- amorphous SiO2 with an areal OH density of 4.1 groups/nm², reaction O-SiH2(NEt2)* → O-SiH2(NHEt)* + CH2=CH2 (alkene elimination; following O-H* + SiH2(NEt2)2 → O-SiH2(NEt2)* + HNEt2; the grafted Si is bonded to one O of the surface), surface supercell of 1.45 nm²: HSE06-D3(BJ)//r2SCAN+rVV10 (remark: not checked against measurements; one patch of a glass that a learned potential made) E_act 2.11 eV, reverse barrier from the adsorbed products 1.18 eV
- Cl-terminated Si(001)-(2×1) except at the reaction site, reaction SiH2I2(g) → SiH2I* + I* (dissociative adsorption) at the two atoms of one dimer (bare Si and bare Si), surface supercell of 2.36 nm²: r2SCAN+rVV10 (remark: this method missed its lab check on barriers) surface reaction barrier from the adsorbed reactant, E_act 0.06 eV, apparent activation energy (TS relative to the separated reactants) -0.88 eV, reverse barrier 1.62 eV